DFT results

Compound  Symmetry  System  Functional  Remark  Result
Li2InNaRb4Te4  I-42m, #121  -  DFT-PBEsol  doubtful  v_t (polycrystal) 0.949 km s⁻¹; Θ_D (elastic) 97.51 K
Mo5Rh3Ni2  Cm  at 10 GPa  DFT-PBEsol  -  DOS near E_F (about ±0.2 eV) 0.875 states/eV per atom